First-principles data

TiTeO4 (Cmmm, no. 65); DFT-PBE; lowest zone-center optical phonon frequency (negative if imaginary) -328.4 cm⁻¹
Zr2Ag (I4/mmm, no. 139); DFT-r2SCAN; lowest zone-center optical phonon frequency (negative if imaginary) 115.5 cm⁻¹
InBi (P4/nmm, no. 129), uniaxial strain ε = +1.2% along [001]; PET-OMat-S (machine-learned potential); lowest zone-center optical phonon frequency (negative if imaginary) 31.60 cm⁻¹
Sr2HfSnO6 (Fm-3m, no. 225), pressurized to 2 GPa; DFT-PBE; lowest zone-center optical phonon frequency (negative if imaginary) -164.9 cm⁻¹
ordered Cd0.5Hg0.5S0.5Te0.5 (R3m, no. 160); PBEsol+D3; lowest zone-center optical phonon frequency (negative if imaginary) 14.46 cm⁻¹
ordered MgS0.5Se0.5 (R-3m, no. 166); PBEsol+D3(BJ); lowest zone-center optical phonon frequency (negative if imaginary) 148.5 cm⁻¹
Hf4Ti2C3N3 (Pm, no. 6); PET-OMAD-S (machine-learned potential); lowest zone-center optical phonon frequency (negative if imaginary) 112.7 cm⁻¹
Ag2CuSn (Pmm2, no. 25); PET-MAD-S 1.6 (machine-learned potential); lowest zone-center optical phonon frequency (negative if imaginary) 55.69 cm⁻¹
La6AlSn (P4/mmm, no. 123); PET-OMat-S (machine-learned potential); lowest zone-center optical phonon frequency (negative if imaginary) 37.53 cm⁻¹
C15 HfNi2; DFT-PBEsol; lowest zone-center optical phonon frequency (negative if imaginary) 88.07 cm⁻¹
ordered PbZr0.5Ti0.5O3 (Pmm2, no. 25); MACE-MPA-0+D3(BJ) (machine-learned potential); lowest zone-center optical phonon frequency (negative if imaginary) 18.18 cm⁻¹
Sn7C (P-43m), -4.5% biaxial strain in the (001) plane; GFN1-xTB (tight binding); lowest zone-center optical phonon frequency (negative if imaginary) -73.69 cm⁻¹
ordered Mg0.25Cd0.5Zn0.25S (P3m1, no. 156); PET-MAD-S 1.6 (machine-learned potential); lowest zone-center optical phonon frequency (negative if imaginary) 36.67 cm⁻¹
ZnSiTe3, ultrathin sheet; MACE-MPA-0 (machine-learned potential); lowest zone-center optical phonon frequency (negative if imaginary) -34.15 cm⁻¹
Zr3GeO8 (Amm2, no. 38); rigid-ion Morse (force field); lowest zone-center optical phonon frequency (negative if imaginary) -178.7 cm⁻¹
NaCrMn3O8 (P-1, no. 2); PET-OMat-S (machine-learned potential); lowest zone-center optical phonon frequency (negative if imaginary) -59.59 cm⁻¹
SnAsBr (P3m1, no. 156); DFT (LDA); lowest zone-center optical phonon frequency (negative if imaginary) 40.02 cm⁻¹
Cs2PtCl6 (Fm-3m, no. 225); DFT-r2SCAN; lowest zone-center optical phonon frequency (negative if imaginary) 51.64 cm⁻¹; mean clamped-ion dielectric constant 2.996; directionally averaged long-wavelength refractive index 1.731; birefringence Δn (ne − no) 0.000; vs expt.: refractive index 1.757 (cubic I1_1, at 589 nm)
ordered WGe0.5Si1.5 (P2/m, no. 10); PET-OMat-S (machine-learned potential); lowest zone-center optical phonon frequency (negative if imaginary) 123.3 cm⁻¹
ScBiO2Te (I4mm, no. 107); PET-OMAD-S (machine-learned potential); lowest zone-center optical phonon frequency (negative if imaginary) 78.15 cm⁻¹
MoSSe (P63mc, no. 186), biaxial ε∥ = +0.8%, (0001) plane; PBE+D3(BJ); lowest zone-center optical phonon frequency (negative if imaginary) 32.73 cm⁻¹
InAlPAs (P3m1), +3% uniaxial strain along [11-20]; DFT-PBE; lowest zone-center optical phonon frequency (negative if imaginary) 67.12 cm⁻¹
MgZnAsCl (P3m1, no. 156); PET-MAD-S 1.6 (machine-learned potential); lowest zone-center optical phonon frequency (negative if imaginary) -69.54 cm⁻¹
TiGeC2 (P63mc); DFT (LDA); lowest zone-center optical phonon frequency (negative if imaginary) 78.03 cm⁻¹
HfWN2 (P-6, no. 174); SevenNet-l3i5 (machine-learned potential); lowest zone-center optical phonon frequency (negative if imaginary) 67.68 cm⁻¹
Nb2CSi (Pmmn, no. 59); PET-OMat-S (machine-learned potential); lowest zone-center optical phonon frequency (negative if imaginary) -161.7 cm⁻¹
ScPtSb (F-43m, no. 216), lattice parameters set to YPtSb values; DFT-PBEsol; lowest zone-center optical phonon frequency (negative if imaginary) 123.3 cm⁻¹
ordered PtNiGe0.5Si1.5 (Pm, no. 6); PET-OMat-S (machine-learned potential); lowest zone-center optical phonon frequency (negative if imaginary) 73.36 cm⁻¹
TaMoN2 (P-3m1, no. 164); DFT-PBEsol; lowest zone-center optical phonon frequency (negative if imaginary) 171.3 cm⁻¹
pyrite-type CdS2 (Pa-3, no. 205), uniaxial strain ε = +1% along [111]; DFT-PBEsol; lowest zone-center optical phonon frequency (negative if imaginary) 51.90 cm⁻¹; mean clamped-ion dielectric constant 8.049; directionally averaged long-wavelength refractive index 2.837
In2ClI (Amm2); DFT (LDA); lowest zone-center optical phonon frequency (negative if imaginary) -28.93 cm⁻¹
ZrSiGe2 (P3m1, no. 156); PET-OMat-S (machine-learned potential); lowest zone-center optical phonon frequency (negative if imaginary) 47.07 cm⁻¹